GFN1-xTB (tight binding) run on Ge7Si (P3m1, No. 156), +0.5% biaxial strain in the (0001) plane finished: volume = 24 Å³ per atom
DFT (PBE) run on TiPd6Ge3Si3 (P3m1) (remark: not the ground state) finished: density of states within about 0.4 eV of the Fermi level = 0.537 states/eV per atom, spin polarisation near the Fermi level = 9.22 %, largest spin moment on one atom = 0.591 μB
DFT (PBEsol) run on YSc2N3 (Immm, No. 71) (remark: without LO-TO splitting) finished: highest zone-center phonon = 547 cm⁻¹
LAK run on LaYAl2O6 (R32, No. 155) finished: volume = 11 Å³ per atom
RPBE run on moissanite-6H (silicon carbide) finished: calculated band gap = 2.0 eV; vs experiment: band gap = 3.02 eV (6H)
HSE06 hybrid DFT run on BaLaRu2O6 (Fm-3m, No. 225) finished: largest spin moment on one atom = 0.890 μB
DFT (PBE) run on LuSc2AlN4 (I4/mmm), at 6 GPa finished: volume = 11 Å³ per atom
DFT-LDA run on SnGeS4, 2D sheet, +2% uniaxial strain in its plane, at right angles to a shortest lattice vector finished: electron affinity = 6.0 eV
CHGNet 0.3.0 (machine-learned potential) run on HgCr2S4 (Fd-3m), +0.5% uniaxial strain along [001] finished: energy relative to the unstrained cell = 0.056 meV/atom, uniaxial stress, positive in tension = 0.238 GPa
MACE-MPA-0 (machine-learned potential) run on CoPd3Ni2Si3 (P3m1, No. 156) finished: elastic constant C11 = 193.1 GPa, elastic constant C12 = 127.9 GPa, elastic constant C13 = 114.4 GPa, elastic constant C33 = 134.3 GPa, elastic constant C44 = -22.23 GPa
r2SCAN meta-GGA run on Al5P4Sb (Imm2) finished: calculated band gap = 0.9 eV
DFT (PBE) run on CoCuAl (F-43m, No. 216), +0.5% biaxial strain in the (111) plane finished: density of states within about 0.2 eV of the Fermi level = 1.028 states/eV per atom, mean Fermi velocity = 2.576 10⁵ m/s, spin polarisation near the Fermi level = -41.28 %, largest spin moment on one atom = 0.686 μB, energy relative to the unstrained cell = 0.031 meV/atom, mean in-plane stress, positive in tension = 0.107 GPa
DFT (PBE) run on In6P5As (C222), -0.8% biaxial strain in the (001) plane finished: energy relative to the unstrained cell = 0.911 meV/atom, mean in-plane stress, positive in tension = -0.677 GPa
MACE-MPA-0 (machine-learned potential) run on BeZn5S5Te (P3m1, No. 156) finished: volume = 21 Å³ per atom
GFN1-xTB (tight binding) run on NbWS2Se2, 2D sheet, +0.75% biaxial strain in its plane finished: density of states within about 0.2 eV of the Fermi level = 0.739 states/eV per atom, energy relative to the unstrained cell = 1.204 meV/atom, mean in-plane stress, positive in tension = 0.629 N/m
SevenNet-0 (machine-learned potential) run on NaLiNb2O6 (R3, No. 146) finished: volume = 12 Å³ per atom
DFT (PBEsol) run on SrAl2Ag (P4/mmm, No. 123) finished: lowest optical phonon at the zone centre (negative if imaginary) = 84.73 cm⁻¹
DFT (PBEsol) run on ScGaN2 (P3m1), +3% biaxial strain in the (11-20) plane finished: static dielectric constant = 14
DFT (PBEsol) run on MnCo2Ge (Fm-3m, No. 225) finished: density of states within about 0.2 eV of the Fermi level = 0.311 states/eV per atom, mean Fermi velocity = 5.204 10⁵ m/s, spin polarisation near the Fermi level = 96.79 %, largest spin moment on one atom = 2.996 μB; vs experiment: ordered moment = 3.6 μB (L21, for Mn)
TPSS run on B2AlP2As (P3m1, No. 156), +2.4% uniaxial strain along [0001] finished: volume = 16 Å³ per atom
DFT (PBEsol) run on rock-salt sodium bromide, +4.5% biaxial strain in the (001) plane, other dimensions held finished: mean distance to the nearest neighbour = 2.967 Å, shortest distance from Na to its first shell of neighbours = 2.967 Å, longest distance from Na to its first shell of neighbours = 3.101 Å
PET-OMat-S (machine-learned potential) run on AlBAsSb (R3m, No. 160) (remark: doubtful: it includes the strain energy of another functional's geometry) finished: formation energy = 0.3 eV per atom
DFT (PBE) run on In2GaAlN4 (Pc, No. 7), -1.6% biaxial strain in the (001) plane finished: calculated smallest direct gap = 0.850 eV
PBEsol+D3(BJ) run on Ga3AlN4 (Cm, No. 8) finished: calculated band gap = 2.5 eV; vs experiment: Al0.25Ga0.75N (alloy): optical gap = 4.2 eV (film, nanostructure, 10 K, approximate absorption edge, waveguide layer in GaN quantum dot heterostructure, photoluminescence excitation)